Relaxed structures from a DFT study of these cases:
- tetrakis(dimethylamido)hafnium adsorbed on a full inhibitor layer of imidazole (bound by imidazole + OH* → C3H3N2* + H2O; 3.3 per nm²) on amorphous HfO2 with 6.7 OH per nm²
- the reaction O-H* + Hf(NMe2)4 → O-Hf(NMe2)3* + HNMe2 (Hf(NMe2)4 = tetrakis(dimethylamido)hafnium) at a full inhibitor layer of imidazole (bound by imidazole + OH* → C3H3N2* + H2O; 3.3 per nm²) on amorphous HfO2 with 6.7 OH per nm²
- the reaction Hf(NMe2)4 → HfC8H24N4(H)* (in which the surface's O-H bond parts, with what it took from the surface in brackets; Hf(NMe2)4 = tetrakis(dimethylamido)hafnium) at a full inhibitor layer of imidazole (bound by imidazole + OH* → C3H3N2* + H2O; 3.3 per nm²) on amorphous HfO2 with 6.7 OH per nm²
- the reaction [C3H3N2]H* + Hf(NMe2)4 → [C3H3N2]Hf(NMe2)3* + HNMe2 (Hf(NMe2)4 = tetrakis(dimethylamido)hafnium) at a full inhibitor layer of imidazole (bound by imidazole + OH* → C3H3N2* + H2O; 3.3 per nm²) on amorphous HfO2 with 6.7 OH per nm²
- tetrakis(dimethylamido)hafnium adsorbed on a full inhibitor layer of imidazole (bound by imidazole + OH* → C3H3N2* + H2O; 3.3 per nm²), less one molecule per cell, on amorphous HfO2 with 6.7 OH per nm²
- the reaction Hf(NMe2)4 → HfC8H24N4(H)* (in which the surface's O-H bond parts, with what it took from the surface in brackets; Hf(NMe2)4 = tetrakis(dimethylamido)hafnium) at a full inhibitor layer of imidazole (bound by imidazole + OH* → C3H3N2* + H2O; 3.3 per nm²), less one molecule per cell, on amorphous HfO2 with 6.7 OH per nm²
- the reaction O-H* + Hf(NMe2)4 → O-Hf(NMe2)3* + HNMe2 (Hf(NMe2)4 = tetrakis(dimethylamido)hafnium) at a full inhibitor layer of imidazole (bound by imidazole + OH* → C3H3N2* + H2O; 3.3 per nm²), less one molecule per cell, on amorphous HfO2 with 6.7 OH per nm²
- the reaction [C3H3N2]H* + Hf(NMe2)4 → [C3H3N2]Hf(NMe2)3* + HNMe2 (Hf(NMe2)4 = tetrakis(dimethylamido)hafnium) at a full inhibitor layer of imidazole (bound by imidazole + OH* → C3H3N2* + H2O; 3.3 per nm²), less one molecule per cell, on amorphous HfO2 with 6.7 OH per nm²

They can include metastable forms and reference structures, such as a clean host or a free molecule. Learned potentials proposed many of the starting structures, and made any amorphous part.

A slab (C18H39Hf29N11O59), relaxed in r2SCAN+rVV10 with the first 49 atoms held:
156
Lattice="11.0452 0 0 -0.3012 10.8186 0 0 0 32.5" pbc="T T F"
H 3.936 6.808 6
O 4.147 7.473 6.655
H 0.503 1.544 7.021
H 2.618 3.776 7.005
O 1.034 0.885 7.479
O 1.971 3.436 7.627
H 6.892 8.544 7.691
O 1.544 9.102 7.869
O 9.528 8.735 8.066
Hf 3.057 7.979 8.209
H 4.377 10.627 8.22
O 2.018 6.307 8.3
O 4.565 9.685 8.312
O 6.901 8.257 8.61
Hf -0.088 9.996 8.559
O 10.165 4.413 8.75
Hf 2.333 1.742 8.914
O 4.261 1.958 8.916
Hf 1.026 4.792 8.981
H 6.879 6.044 8.958
O 9.872 0.572 9.287
O 6.962 5.309 9.578
O 7.571 2.533 9.751
Hf 8.725 8.243 9.782
O 1.72 0.124 9.932
Hf 5.617 9.168 10.042
O 1.548 3.061 10.13
Hf 8.717 4.309 10.109
O 3.958 7.954 10.117
Hf 5.618 2.347 10.356
O 9.403 6.454 10.389
O 10.53 9.066 10.431
O 5.564 0.263 10.567
Hf 8.797 1.012 10.78
O 7.66 9.826 10.836
O 0.983 5.385 10.872
O 5.046 4.194 10.951
O 6.887 7.56 10.973
O 9.74 2.813 11.216
Hf 6.206 5.764 11.69
O 1.466 8.172 11.661
Hf 0.733 10.249 11.7
Hf -0.152 6.857 11.828
Hf 0.517 3.438 11.92
O 7.726 4.499 11.956
O 4.279 2.079 12.061
O 6.846 1.814 12.203
Hf 3.387 7.977 12.179
O 5.192 9.052 12.168
O 9.936 0.177 12.276
O 0.982 1.473 12.335
O 4.177 6.135 12.336
O 10.263 5.031 12.573
O 2.793 10.197 12.577
Hf 5.144 0.305 12.661
Hf 7.385 8.705 12.746
Hf 4.039 3.974 12.836
O 9.419 8.102 12.806
O 2.07 3.986 13.155
O 6.776 6.888 13.442
O 6.682 10.458 13.507
Hf 7.453 3.158 13.559
O 5.81 4.373 13.622
O 0.427 9.904 13.716
O 0.444 6.788 13.898
Hf 10.764 1.072 13.98
O -0.039 3.147 14.171
O 8.84 1.772 14.308
O 3.025 8.124 14.275
O 4.447 0.033 14.629
Hf 10.27 5.105 14.554
O 3.884 2.788 14.804
O 8.298 4.712 14.812
Hf 10.146 8.618 14.757
Hf 2.211 10.064 14.755
O 6.441 1.914 14.882
O 7.914 8.732 14.87
O 1.573 1.211 15.046
H 5.661 5.142 14.994
O 3.26 5.269 15.027
Hf 1.914 3.274 15.132
Hf 7.892 0.174 15.156
Hf 7.534 6.611 15.304
Hf 1.916 6.81 15.384
O 9.601 10.527 15.363
O 9.544 6.802 15.531
O 0.954 8.622 15.824
Hf 4.876 1.472 15.948
O 0.722 4.977 15.911
O 5.796 5.594 15.897
H 9.717 3.351 16.455
O 6.556 0.278 16.698
H 10.683 1.892 16.741
Hf 4.03 4.956 16.891
N 2.796 10.738 16.929
O 2.587 3.562 17.085
C 10.054 2.66 17.232
H 7.351 3.86 17.198
O 2.558 6.313 17.278
H 5.455 7.911 17.258
H 4.458 9.452 17.294
N 7.495 7.354 17.363
H 1.328 1.01 17.5
H 6.309 10.484 17.506
H 9.155 2.137 17.581
N 5.351 3.178 17.553
C 6.438 8.139 17.639
C 3.611 9.96 17.718
C 2.133 0.373 17.821
C 6.701 3.239 17.797
H 9.549 7.555 17.908
C 8.564 7.992 17.956
Hf 1.077 4.863 18.219
N 10.719 3.334 18.324
H 1.264 8.139 18.33
N 6.728 9.209 18.368
C 4.894 2.236 18.488
H 3.842 2.026 18.593
C 8.088 9.116 18.577
N 7.104 2.472 18.791
N 4.765 5.885 18.883
H 3.334 7.48 18.911
N 0.147 6.512 19.05
N 3.267 9.915 18.99
C 2.134 10.688 19.055
C 5.979 1.832 19.224
C 0.61 7.877 19.158
H -0.221 8.599 19.156
H 8.618 9.861 19.152
C 4.212 7.015 19.315
H 10.887 1.59 19.54
H 2.219 2.39 19.627
C 10.461 2.608 19.566
H 6.527 4.832 19.562
H 9.384 2.506 19.733
C 5.878 5.681 19.683
H 1.907 0.013 19.986
H 6.008 1.102 20.018
N 2.027 4.442 20.001
H 9.83 5.213 20.009
C 10.23 6.224 20.108
H 9.382 6.921 20.078
H 1.156 8.059 20.101
N 4.916 7.531 20.322
C 2.441 3.119 20.404
H 10.901 3.128 20.415
H 3.516 3.075 20.634
C 5.985 6.707 20.574
H 4.732 8.457 20.679
H 1.987 6.371 20.845
C 2.279 5.353 21.094
H 10.691 6.316 21.103
H 1.907 2.799 21.314
H 6.714 6.915 21.337
H 3.346 5.358 21.369
H 1.726 5.053 21.999

A slab (C20H46Hf29N12O59), relaxed in r2SCAN+rVV10 with the first 49 atoms held:
166
Lattice="11.0452 0 0 -0.3012 10.8186 0 0 0 32.5" pbc="T T F"
H 3.936 6.808 6
O 4.147 7.473 6.655
H 0.503 1.544 7.021
H 2.618 3.776 7.005
O 1.034 0.885 7.479
O 1.971 3.436 7.627
H 6.892 8.544 7.691
O 1.544 9.102 7.869
O 9.528 8.735 8.066
Hf 3.057 7.979 8.209
H 4.377 10.627 8.22
O 2.018 6.307 8.3
O 4.565 9.685 8.312
O 6.901 8.257 8.61
Hf -0.088 9.996 8.559
O 10.165 4.413 8.75
Hf 2.333 1.742 8.914
O 4.261 1.958 8.916
Hf 1.026 4.792 8.981
H 6.879 6.044 8.958
O 9.872 0.572 9.287
O 6.962 5.309 9.578
O 7.571 2.533 9.751
Hf 8.725 8.243 9.782
O 1.72 0.124 9.932
Hf 5.617 9.168 10.042
O 1.548 3.061 10.13
Hf 8.717 4.309 10.109
O 3.958 7.954 10.117
Hf 5.618 2.347 10.356
O 9.403 6.454 10.389
O 10.53 9.066 10.431
O 5.564 0.263 10.567
Hf 8.797 1.012 10.78
O 7.66 9.826 10.836
O 0.983 5.385 10.872
O 5.046 4.194 10.951
O 6.887 7.56 10.973
O 9.74 2.813 11.216
Hf 6.206 5.764 11.69
O 1.466 8.172 11.661
Hf 0.733 10.249 11.7
Hf -0.152 6.857 11.828
Hf 0.517 3.438 11.92
O 7.726 4.499 11.956
O 4.279 2.079 12.061
O 6.846 1.814 12.203
Hf 3.387 7.977 12.179
O 5.192 9.052 12.168
O 9.896 0.181 12.302
O 0.942 1.454 12.337
O 4.161 6.116 12.314
O 10.29 5.01 12.574
O 2.793 10.191 12.571
Hf 5.173 0.315 12.665
Hf 4.02 4.038 12.745
O 9.38 8.092 12.797
Hf 7.365 8.68 12.766
O 2.108 3.747 13.153
O 6.741 6.851 13.458
O 6.672 10.429 13.528
Hf 7.458 3.127 13.592
O 5.75 4.271 13.629
O 0.418 9.892 13.705
O 0.384 6.839 13.867
Hf 10.761 1.059 14.002
O -0.054 3.141 14.249
O 3.037 8.1 14.228
O 8.844 1.765 14.37
O 4.43 0.065 14.615
Hf 10.283 5.138 14.558
Hf 10.159 8.57 14.742
Hf 2.205 10.043 14.732
O 8.29 4.721 14.8
O 6.411 1.895 14.873
O 3.201 5.068 14.93
O 7.886 8.677 14.921
H 5.661 5.011 14.961
O 1.586 1.178 15.079
Hf 7.905 0.121 15.195
Hf 1.901 3.294 15.19
Hf 7.511 6.58 15.354
Hf 1.995 6.791 15.407
O 9.627 10.484 15.394
O 9.523 6.8 15.597
O 3.895 2.814 15.655
O 0.786 5.05 15.809
O 0.951 8.575 15.802
O 5.777 5.477 15.862
Hf 5.052 1.229 16.087
O 6.743 0.208 16.775
Hf 4.036 4.846 16.837
N 2.929 10.4 16.907
O 3.129 6.599 16.991
H 4.669 9.143 16.989
O 2.288 3.646 17.288
H 9.755 3.612 17.259
H 10.888 2.238 17.359
H 9.141 1.981 17.511
C 3.869 9.619 17.537
N 7.461 6.795 17.569
H 1.503 0.561 17.719
H 1.612 4.206 17.689
C 9.96 2.663 17.778
C 2.066 10.766 17.925
N 5.326 3.297 17.967
H 9.505 6.292 17.99
H 9.526 10.558 17.95
H 5.413 7.151 18.063
H 8.733 8.993 18.226
H 3.639 1.996 18.327
H 7.292 4.046 18.309
C 8.505 6.395 18.381
C 6.389 6.829 18.405
C 4.7 2.156 18.461
C 6.549 3.282 18.494
H 7.232 10.772 18.546
C 9.057 9.923 18.703
N 3.691 9.508 18.84
H -0.08 4.739 19.073
H 3.42 7.352 19.092
C 2.543 10.222 19.088
N 10.03 2.85 19.212
N 3.658 5.223 19.224
C 5.6 1.501 19.265
N 6.763 2.213 19.287
N 7.905 10.62 19.315
H 1.01 3.395 19.497
H 9.789 9.685 19.474
C -0.005 3.794 19.633
C 8 6.212 19.647
C 3.467 6.451 19.68
N 6.658 6.492 19.66
H 5.465 0.564 19.779
H 6.686 8.956 19.893
H 2.149 10.31 20.087
H 0.632 0.858 20.288
Hf 8.75 1.796 20.346
H 3.791 3.341 20.264
C 3.662 4.405 20.336
C 7.264 9.766 20.341
H 8.519 5.883 20.537
H 10.923 4.033 20.692
N 3.351 6.445 21.017
H 8.04 9.343 20.977
H 6.597 10.362 20.972
C 0.363 0.462 21.27
H 0.239 10.191 21.254
H 5.927 2.917 21.537
C 3.473 5.15 21.46
N 10.038 0.781 21.594
H 3.262 7.272 21.581
N 8.007 2.951 21.869
H 1.065 0.885 22.008
H 6.565 4.5 21.968
C 6.666 3.421 22.156
H 3.419 4.882 22.5
H 9.955 3.182 22.64
H 8.957 4.652 22.709
C 8.941 3.555 22.803
C 9.685 0.26 22.896
H 9.474 9.981 22.942
H 8.658 0.527 23.154
H 6.404 3.24 23.211
H 10.343 0.664 23.681
H 8.668 3.327 23.845

A slab (C20H46Hf29N12O59), relaxed in r2SCAN+rVV10 with the first 49 atoms held:
166
Lattice="11.0452 0 0 -0.3012 10.8186 0 0 0 32.5" pbc="T T F"
H 3.936 6.808 6
O 4.147 7.473 6.655
H 0.503 1.544 7.021
H 2.618 3.776 7.005
O 1.034 0.885 7.479
O 1.971 3.436 7.627
H 6.892 8.544 7.691
O 1.544 9.102 7.869
O 9.528 8.735 8.066
Hf 3.057 7.979 8.209
H 4.377 10.627 8.22
O 2.018 6.307 8.3
O 4.565 9.685 8.312
O 6.901 8.257 8.61
Hf -0.088 9.996 8.559
O 10.165 4.413 8.75
Hf 2.333 1.742 8.914
O 4.261 1.958 8.916
Hf 1.026 4.792 8.981
H 6.879 6.044 8.958
O 9.872 0.572 9.287
O 6.962 5.309 9.578
O 7.571 2.533 9.751
Hf 8.725 8.243 9.782
O 1.72 0.124 9.932
Hf 5.617 9.168 10.042
O 1.548 3.061 10.13
Hf 8.717 4.309 10.109
O 3.958 7.954 10.117
Hf 5.618 2.347 10.356
O 9.403 6.454 10.389
O 10.53 9.066 10.431
O 5.564 0.263 10.567
Hf 8.797 1.012 10.78
O 7.66 9.826 10.836
O 0.983 5.385 10.872
O 5.046 4.194 10.951
O 6.887 7.56 10.973
O 9.74 2.813 11.216
Hf 6.206 5.764 11.69
O 1.466 8.172 11.661
Hf 0.733 10.249 11.7
Hf -0.152 6.857 11.828
Hf 0.517 3.438 11.92
O 7.726 4.499 11.956
O 4.279 2.079 12.061
O 6.846 1.814 12.203
Hf 3.387 7.977 12.179
O 5.192 9.052 12.168
O 9.945 0.177 12.276
O 0.984 1.478 12.347
O 4.192 6.129 12.355
O 10.287 5.025 12.595
O 2.8 10.202 12.57
Hf 5.126 0.295 12.661
Hf 7.386 8.709 12.735
Hf 4.058 3.965 12.848
O 9.408 8.112 12.786
O 2.085 3.951 13.112
O 6.791 6.888 13.441
O 6.683 10.458 13.507
Hf 7.485 3.147 13.57
O 5.828 4.346 13.659
O 0.446 9.913 13.715
O 0.389 6.859 13.886
Hf 10.777 1.071 13.993
O -0.029 3.15 14.216
O 3.018 8.127 14.228
O 8.854 1.765 14.305
O 4.422 0.042 14.641
Hf 10.303 5.152 14.582
Hf 10.174 8.603 14.733
O 3.901 2.729 14.8
O 8.319 4.745 14.808
Hf 2.204 10.062 14.778
H 5.734 5.111 14.909
O 7.936 8.737 14.853
O 6.494 1.87 14.977
O 3.25 5.136 14.987
O 1.585 1.205 15.077
Hf 1.92 3.331 15.079
Hf 7.901 0.138 15.162
Hf 7.547 6.676 15.314
Hf 1.984 6.815 15.392
O 9.618 10.52 15.368
O 9.554 6.833 15.612
O 0.834 5.013 15.819
O 5.822 5.636 15.812
O 0.974 8.628 15.821
Hf 4.871 1.454 15.965
O 6.159 10.755 16.602
H 7.452 4.076 16.808
Hf 4.146 5.083 16.841
O 3.107 6.745 16.99
O 2.784 3.44 17.082
N 2.833 10.728 17.12
H 1.43 1.202 17.376
C 6.928 3.387 17.448
N 7.312 7.464 17.375
H 6.167 10.193 17.395
N 5.568 3.363 17.512
H 5.2 7.613 17.666
H 9.367 7.92 17.788
H 4.225 9.248 17.797
C 2.141 0.556 17.856
H 2.257 3.423 17.888
C 6.189 7.93 17.968
C 8.338 8.114 18.032
C 3.431 9.922 18.055
N 7.54 2.454 18.161
C 5.301 2.291 18.381
H 1.347 8.35 18.537
C 6.526 1.765 18.748
H 4.308 2.108 18.772
H 0.153 7.108 18.939
N 6.409 8.825 18.931
C 7.782 8.935 18.976
N 4.277 5.476 19.058
H 2.612 6.796 19.12
H 10.784 8.824 19.07
C 2.219 0.148 19.15
C 0.549 8.096 19.231
H 6.723 0.895 19.349
N 2.927 10.03 19.281
C 3.526 6.469 19.574
H 8.278 9.588 19.679
H 6.137 4.649 19.781
C 5.349 5.371 19.927
H 1.61 0.437 19.99
H 4.997 0.568 20.63
N 0.986 8.093 20.609
N 4.037 7.022 20.668
H 5.349 9.123 20.823
C 5.206 6.318 20.899
H 10.721 6.515 21.152
H 6.629 0.357 21.326
H 10.036 8.134 21.321
C -0.081 7.55 21.438
C 5.558 0.194 21.482
Hf 2.703 8.772 21.52
H 0.065 10.283 21.582
H 5.86 6.531 21.726
N 4.967 9.584 21.66
H 0.795 1.129 22.033
H 2.568 5.782 22.21
C 0.888 0.069 22.324
H 5.26 0.751 22.366
N 1.979 10.485 22.442
H 0.196 7.562 22.492
H 6.778 9.141 22.7
C 5.693 9.074 22.839
H 5.406 8.046 23.044
H 3.041 1.555 23.05
C 2.61 6.177 23.223
N 2.639 7.628 23.231
H 0.057 10.781 23.283
C 2.918 0.524 23.417
H 3.9 0.148 23.705
H 3.493 5.743 23.719
H 5.42 9.672 23.71
H 1.726 5.805 23.765
H 2.321 0.589 24.341
C 2.525 8.093 24.596
H 2.53 9.179 24.648
H 1.593 7.739 25.067
H 3.352 7.717 25.221

A slab (C18H39Hf29N11O59), relaxed in r2SCAN+rVV10 with the first 49 atoms held:
156
Lattice="11.0452 0 0 -0.3012 10.8186 0 0 0 32.5" pbc="T T F"
H 3.936 6.808 6
O 4.147 7.473 6.655
H 0.503 1.544 7.021
H 2.618 3.776 7.005
O 1.034 0.885 7.479
O 1.971 3.436 7.627
H 6.892 8.544 7.691
O 1.544 9.102 7.869
O 9.528 8.735 8.066
Hf 3.057 7.979 8.209
H 4.377 10.627 8.22
O 2.018 6.307 8.3
O 4.565 9.685 8.312
O 6.901 8.257 8.61
Hf -0.088 9.996 8.559
O 10.165 4.413 8.75
Hf 2.333 1.742 8.914
O 4.261 1.958 8.916
Hf 1.026 4.792 8.981
H 6.879 6.044 8.958
O 9.872 0.572 9.287
O 6.962 5.309 9.578
O 7.571 2.533 9.751
Hf 8.725 8.243 9.782
O 1.72 0.124 9.932
Hf 5.617 9.168 10.042
O 1.548 3.061 10.13
Hf 8.717 4.309 10.109
O 3.958 7.954 10.117
Hf 5.618 2.347 10.356
O 9.403 6.454 10.389
O 10.53 9.066 10.431
O 5.564 0.263 10.567
Hf 8.797 1.012 10.78
O 7.66 9.826 10.836
O 0.983 5.385 10.872
O 5.046 4.194 10.951
O 6.887 7.56 10.973
O 9.74 2.813 11.216
Hf 6.206 5.764 11.69
O 1.466 8.172 11.661
Hf 0.733 10.249 11.7
Hf -0.152 6.857 11.828
Hf 0.517 3.438 11.92
O 7.726 4.499 11.956
O 4.279 2.079 12.061
O 6.846 1.814 12.203
Hf 3.387 7.977 12.179
O 5.192 9.052 12.168
O 9.941 0.176 12.274
O 0.982 1.473 12.34
O 4.189 6.127 12.343
O 10.276 5.023 12.575
O 2.8 10.2 12.571
Hf 5.136 0.298 12.661
Hf 7.382 8.694 12.748
Hf 4.058 3.982 12.844
O 9.403 8.111 12.794
O 2.088 3.933 13.119
O 6.789 6.872 13.449
O 6.684 10.45 13.513
Hf 7.483 3.145 13.567
O 5.823 4.336 13.656
O 0.44 9.91 13.713
O 0.396 6.843 13.871
Hf 10.773 1.064 13.984
O -0.042 3.142 14.189
O 3.031 8.13 14.239
O 8.851 1.756 14.313
O 4.436 0.05 14.637
Hf 10.296 5.136 14.557
Hf 10.17 8.603 14.743
O 8.319 4.716 14.825
Hf 2.213 10.057 14.764
O 6.486 1.891 14.947
O 3.887 2.756 14.917
O 3.267 5.183 14.95
O 7.921 8.719 14.883
H 5.728 5.086 14.956
O 1.57 1.209 15.068
Hf 1.91 3.313 15.082
Hf 7.902 0.141 15.163
Hf 7.563 6.625 15.327
Hf 1.963 6.8 15.37
O 9.613 10.516 15.37
O 9.566 6.812 15.581
O 0.813 4.998 15.793
O 0.965 8.619 15.808
O 5.829 5.582 15.861
Hf 4.914 1.435 15.991
O 6.527 0.09 16.679
Hf 4.095 5.052 16.838
N 2.811 10.665 17.032
O 2.582 3.568 17.145
O 2.938 6.617 17.059
H 7.352 3.827 17.157
H 5.421 7.79 17.294
H 1.367 1.058 17.378
N 7.482 7.288 17.426
H 6.273 10.332 17.492
N 5.342 3.237 17.588
H 4.341 9.29 17.627
C 6.703 3.196 17.748
H 1.858 3.942 17.664
C 6.386 8.014 17.729
C 2.114 0.423 17.815
C 3.503 9.892 17.923
H 9.514 7.536 18.093
C 8.5 7.899 18.137
C 4.881 2.26 18.482
N 7.127 2.314 18.637
N 6.608 9.031 18.554
H 3.829 2.127 18.682
C 7.957 8.952 18.824
N 4.598 5.761 18.959
H 3.111 7.276 18.966
C 2.27 0 19.097
C 5.988 1.716 19.094
N 3.047 9.953 19.169
C 3.977 6.849 19.439
H 8.439 9.657 19.485
H 6.36 4.749 19.694
H 5.996 0.902 19.801
C 5.664 5.562 19.822
H 1.093 8.286 19.805
H 1.688 0.232 19.973
N 4.567 7.364 20.516
H -0.186 9.245 20.549
C 5.646 6.541 20.773
C 0.646 8.555 20.764
H 0.202 7.646 21.199
Hf 3.655 9.138 21.437
H 6.935 0.693 21.553
H 6.306 6.717 21.606
H 4.843 2.135 21.749
N 1.621 9.145 21.657
H 6.442 9.765 21.756
N 4.942 0.027 21.886
C 6.071 10.74 22.098
H 3.323 1.327 22.162
C 4.405 1.299 22.314
H 2.961 6.582 22.605
H 0.219 10.224 22.812
C 1.017 9.477 22.933
H 6.637 0.024 23.16
N 3.998 8.294 23.273
H 4.601 1.487 23.381
H 0.569 8.595 23.417
C 3.471 6.962 23.496
H 1.759 9.89 23.619
H 4.265 6.242 23.747
H 2.745 6.951 24.323
H 4.876 9.857 24.354
C 4.572 8.82 24.487
H 5.452 8.244 24.816
H 3.847 8.787 25.316

A slab (C17H44Hf29N10O60), relaxed in r2SCAN+rVV10 with the first 49 atoms held:
160
Lattice="11.0452 0 0 -0.3012 10.8186 0 0 0 32.5" pbc="T T F"
H 3.936 6.808 6
O 4.147 7.473 6.655
H 0.503 1.544 7.021
H 2.618 3.776 7.005
O 1.034 0.885 7.479
O 1.971 3.436 7.627
H 6.892 8.544 7.691
O 1.544 9.102 7.869
O 9.528 8.735 8.066
Hf 3.057 7.979 8.209
H 4.377 10.627 8.22
O 2.018 6.307 8.3
O 4.565 9.685 8.312
O 6.901 8.257 8.61
Hf -0.088 9.996 8.559
O 10.165 4.413 8.75
Hf 2.333 1.742 8.914
O 4.261 1.958 8.916
Hf 1.026 4.792 8.981
H 6.879 6.044 8.958
O 9.872 0.572 9.287
O 6.962 5.309 9.578
O 7.571 2.533 9.751
Hf 8.725 8.243 9.782
O 1.72 0.124 9.932
Hf 5.617 9.168 10.042
O 1.548 3.061 10.13
Hf 8.717 4.309 10.109
O 3.958 7.954 10.117
Hf 5.618 2.347 10.356
O 9.403 6.454 10.389
O 10.53 9.066 10.431
O 5.564 0.263 10.567
Hf 8.797 1.012 10.78
O 7.66 9.826 10.836
O 0.983 5.385 10.872
O 5.046 4.194 10.951
O 6.887 7.56 10.973
O 9.74 2.813 11.216
Hf 6.206 5.764 11.69
O 1.466 8.172 11.661
Hf 0.733 10.249 11.7
Hf -0.152 6.857 11.828
Hf 0.517 3.438 11.92
O 7.726 4.499 11.956
O 4.279 2.079 12.061
O 6.846 1.814 12.203
Hf 3.387 7.977 12.179
O 5.192 9.052 12.168
O 9.923 0.17 12.289
O 4.182 6.124 12.325
O 0.97 1.457 12.351
O 10.287 5.021 12.577
O 2.795 10.183 12.564
Hf 5.136 0.308 12.656
Hf 4.05 4.011 12.834
O 9.394 8.098 12.808
Hf 7.371 8.701 12.756
O 2.095 3.834 13.12
O 6.763 6.871 13.459
O 6.661 10.447 13.517
Hf 7.517 3.141 13.551
O 5.833 4.328 13.619
O 0.44 9.902 13.72
O 0.403 6.848 13.884
Hf 10.773 1.046 13.997
O -0.055 3.136 14.203
O 8.87 1.752 14.329
O 3.063 8.126 14.256
O 4.413 0.13 14.593
Hf 10.305 5.154 14.56
Hf 2.235 10.046 14.75
O 8.329 4.727 14.796
O 3.262 5.178 14.84
Hf 10.179 8.576 14.75
O 6.49 1.972 14.903
H 5.824 4.919 14.924
O 7.889 8.703 14.904
O 1.57 1.184 15.12
Hf 1.892 3.261 15.103
Hf 7.896 0.147 15.163
O 3.912 2.866 15.153
Hf 7.519 6.601 15.318
Hf 2.023 6.776 15.419
O 9.619 10.486 15.406
O 9.531 6.813 15.61
O 0.819 5.013 15.79
O 0.987 8.589 15.812
O 5.903 5.381 15.867
Hf 5.067 1.366 16.05
O 6.672 0.213 16.718
Hf 4.118 4.757 16.678
O 3.067 6.414 17.048
N 3.052 10.455 16.952
H 4.444 8.833 17.065
O 2.375 3.577 17.199
H 1.698 4.192 17.511
N 7.307 7.181 17.476
H 6.976 9.276 17.51
H 8.765 2.125 17.556
O 4.994 2.865 17.573
C 3.905 9.604 17.6
H 9.986 0.837 17.717
H 2.146 1.226 17.762
C 2.874 0.457 17.965
C 7.342 8.4 18.025
H 10.226 9.212 18.034
H 7.72 0.18 18.228
C 9.277 1.462 18.266
H 4.407 2.607 18.295
H 7.845 5.263 18.296
H 0.903 9.116 18.372
C 7.775 6.328 18.456
H -0.112 7.661 18.488
C -0.075 8.741 18.692
H 4.053 7.359 18.765
N 4.692 5.323 18.91
N 4.013 9.819 18.903
N 8.293 0.613 18.973
H 6.828 2.134 18.989
H 9.818 2.066 18.993
C 3.478 0.064 19.136
C 4.504 6.565 19.332
N 7.805 8.402 19.283
C 8.081 7.075 19.557
C 7.321 1.461 19.696
H 5.531 3.605 19.894
C 5.254 4.641 19.97
H 3.35 0.474 20.128
N 10.703 9.047 20.087
H 6.557 0.828 20.155
H 0.933 0.685 20.266
H 7.836 2.039 20.463
H 8.484 6.77 20.51
Hf 8.985 10.007 20.475
H 0.443 2.35 20.642
N 4.917 6.696 20.599
H 1.681 8.956 20.664
H 0.764 7.468 20.948
C 0.476 1.316 21.028
C 5.397 5.483 21.031
C 0.697 8.567 20.964
H 4.924 7.57 21.099
H 6.141 9.378 21.229
N 10.207 0.819 21.381
H 1.146 1.336 21.904
H 5.791 5.336 22.021
H 0.505 8.88 21.994
H 9.495 2.707 22.052
C 6.583 9.278 22.227
N 8.013 9.474 22.181
C 9.62 1.666 22.397
H 6.327 8.277 22.617
H 8.64 1.29 22.699
H 6.091 10.008 22.889
H 10.254 1.715 23.297
H 9.68 9.581 23.443
C 8.615 9.346 23.489
H 8.506 8.327 23.89
H 8.154 10.032 24.217
